Simulation summary

| Formula | Space group | System | Theory | Remark | (001) out-of-plane strain [%] |
|---|---|---|---|---|---|
| CuAu-type CuInS2 | - | (001) biaxial strain, ε = +0.5% | HSE06 hybrid DFT | - | -0.643 |
| Pd2AuZn3 | P4/mmm | (001) biaxial strain, ε = +0.5% | r2SCAN meta-GGA | - | -0.776 |
| AlB4N5 | I-4m2 | -0.75% biaxial strain in the (001) plane | r2SCAN meta-GGA | - | 0.361 |
| Sc2GaN3 | I4/mmm | (001) biaxial strain, ε = +2% | HSE06 hybrid DFT | - | -1.477 |
| Ag2ZnPbS4 | I-4 | (001) biaxial strain, ε = -1.5% | r2SCAN meta-GGA | - | 2.268 |
| HfIr2Ga | I4/mmm | (001) biaxial strain, ε = -1.6% | r2SCAN meta-GGA | - | 1.703 |
| SnTaNbO6 | Cm | -1% biaxial strain in the (001) plane | HSE06 hybrid DFT | - | 1.528 |
| Fr2AsCl5 | I4mm | (001) biaxial strain, ε = +1.5% | r2SCAN meta-GGA | - | -1.466 |
| CuAuSn | I4/mmm | (001) biaxial strain, ε = +1% | r2SCAN meta-GGA | - | -1.143 |
| Sc2GaAlN4 | P4/mmm | (001) biaxial strain, ε = +1.2% | HSE06 hybrid DFT | - | -0.850 |
| AlB3N4 | P-4m2 | (001) biaxial strain, ε = +2.4% | r2SCAN meta-GGA | - | -1.256 |
| Ir3Ga2Al | P4/mmm | (001) biaxial strain, ε = -0.75% | r2SCAN meta-GGA | - | 1.263 |
| Fe3GaAl2 | P4/mmm | (001) biaxial strain, ε = -1.2% | DFT (PBEsol) | - | 1.393 |
| chalcopyrite MgSiAs2 | I-42d | (001) biaxial strain, ε = +3% | HSE06 hybrid DFT | - | -4.458 |
| BiSbOS2 | P4/nmm | (001) biaxial strain, ε = -3% | r2SCAN+D3(BJ) | - | 2.299 |
| Nb8Ag | I4/mmm | -1% biaxial strain in the (001) plane | r2SCAN meta-GGA | - | 1.074 |
| Cs2CaI4 | I4/mmm | (001) biaxial strain, ε = +1.6% | r2SCAN meta-GGA | - | -0.782 |
| Cu2HgSiSe4 | I-42m | (001) biaxial strain, ε = -1.5% | HSE06 hybrid DFT | - | 1.917 |
| orthorhombic AgCNS | Pnnm | -3% biaxial strain in the (001) plane | r2SCAN meta-GGA | doubtful: two programs disagree under PBEsol | 5.120 |
| Mg2Zn3O5 | I4/mmm | +3% biaxial strain in the (001) plane | r2SCAN meta-GGA | - | -2.598 |
| TaNbCo6Al4 | I4/mmm | (001) biaxial strain, ε = -2.25% | r2SCAN meta-GGA | - | 1.906 |
| K2Ca2BiAs | P4mm | (001) biaxial strain, ε = +0.75% | r2SCAN meta-GGA | - | -0.654 |
| Ga2PN | P4/mmm | (001) biaxial strain, ε = -1.2% | r2SCAN meta-GGA | - | 0.758 |
| CdSiN2 | I-42d | -1.2% biaxial strain in the (001) plane | r2SCAN meta-GGA | - | 1.624 |
| MgZnSSe | P-4m2 | (001) biaxial strain, ε = +2% | r2SCAN meta-GGA | - | -2.593 |
| CaCuPtSi2 | I-4m2 | (001) biaxial strain, ε = -1.2% | r2SCAN meta-GGA | - | 1.084 |
| ThNBr | P4/nmm | (001) biaxial strain, ε = -1% | r2SCAN meta-GGA | - | 3.214 |
| BaNi2P2 | I4/mmm | +1.2% biaxial strain in the (001) plane | DFT (PBEsol) | - | -1.433 |
| Fr2MnI2Cl4 | I4/mmm | -0.5% biaxial strain in the (001) plane | r2SCAN meta-GGA | - | 0.181 |
| BaTeSe2 | P4mm | (001) biaxial strain, ε = -1% | r2SCAN meta-GGA | - | 0.367 |
| Co2B | I4/mcm | (001) biaxial strain, ε = -0.8% | r2SCAN meta-GGA | - | 0.770 |
| HfAg5 | P4/mmm | (001) biaxial strain, ε = +1% | r2SCAN meta-GGA | - | -1.493 |